DFT results

When C12H14N2S6 (P-1) is calculated with r2SCAN+rVV10, the elastic constant (C44) is 5.2 GPa, the elastic constant (C55) is 8.6 GPa, the elastic constant (C66) is 4.5 GPa, the elastic constant (C14) is -1.6 GPa, the elastic constant (C15) is 0.7 GPa and the elastic constant (C16) is -0.9 GPa. We ran r2SCAN on Mg₂Cu₂Zn (C2/c) and found that its elastic constant (C44) is 29.3 GPa, its elastic constant (C55) is 51.7 GPa, its elastic constant (C66) is 35.6 GPa, its elastic constant (C15) is -13.3 GPa, its elastic constant (C25) is -0.1 GPa and its elastic constant (C35) is -11.1 GPa. When ZnCr₂O₆ (C2/m) is calculated with r2SCAN+U, the elastic constant (C11) is 67.4 GPa, the elastic constant (C12) is 27.3 GPa, the elastic constant (C13) is 21.3 GPa, the elastic constant (C22) is 164 GPa, the elastic constant (C23) is 87.3 GPa and the elastic constant (C33) is 90.1 GPa. When LaY₅Sb₆ (C2/m) is calculated with r2SCAN+rVV10, the elastic constant (C44) is 54.4 GPa, the elastic constant (C55) is 54.3 GPa, the elastic constant (C66) is 40.0 GPa, the elastic constant (C15) is -20.0 GPa, the elastic constant (C25) is 20.0 GPa and the elastic constant (C35) is -0.1 GPa.